α-cristobalite SiO2(101) with 4.9 OCH3 per nm², surface O atom (bonded to Si, and to Al of the adsorbate; 1.3 Å below the adsorbate-free surface's top heavy atom) beside reacted AlMe2Cl (split into CH3AlCl (on O) and C2H6 (with CH3 from the slab, with no bond to the surface)), coverage 0.61 per nm² by r2SCAN+rVV10 (remark: other products may be lower) => bond length O-Si 1.59 Å, bond length O-Al (to the adsorbate) 1.73 Å